tetragonal BaPd2P2 (I4/mmm), initial structure: C2/m by MACE-MPA-0 (machine-learned potential) → energy relative to the P4/mmm structure 43.76 meV/atom
hexagonal NiCu (P-6m2) by DFT (PBE) (remark: doubtful: it includes the strain energy of another functional's geometry) → energy relative to the P4/mmm structure -20.98 meV/atom
orthorhombic ordered W0.5Mo0.5 (Cmmm) by MACE-MPA-0 (machine-learned potential) → energy relative to the P4/mmm structure 4.33 meV/atom
rhombohedral NiPd (R-3m) by MEAM (force field) → energy relative to the P4/mmm structure 43.66 meV/atom
CdZnO2 (R-3m) by AM05 → energy relative to the P4/mmm structure -73.36 meV/atom
SrCaZr2O6 (Cmmm) by DFT (PBEsol) (remark: doubtful: it includes the strain energy of another functional's geometry) → energy relative to the P4/mmm structure -69.00 meV/atom
cubic BaSrTi2O6 (Fm-3m) by MACE-MPA-0 (machine-learned potential) → energy relative to the P4/mmm structure 6.68 meV/atom
Ba2ZrTiO6 (P4/mmm), started as Pmm2 by r2SCAN meta-GGA → energy relative to the P4/mmm structure -0.03 meV/atom
tetragonal Pb2ZrTiO6 (P4/mmm), relaxed from Cmmm by MACE-MPA-0 (machine-learned potential) → energy relative to the P4/mmm structure 0.00 meV/atom
tetragonal Sr2PbTiO6 (I4/m) by DFT (PBE) (remark: doubtful: it includes the strain energy of another functional's geometry) → energy relative to the P4/mmm structure -55.90 meV/atom
CdCoO3 (P4/mmm), started as P4/mbm by PW91 (remark: doubtful: it includes the strain energy of another functional's geometry) → energy relative to the P4/mmm structure 1.25 meV/atom
PbSrHf2O6 (Pmm2) by DFT (PBE) (remark: doubtful: it includes the strain energy of another functional's geometry) → energy relative to the P4/mmm structure -15.62 meV/atom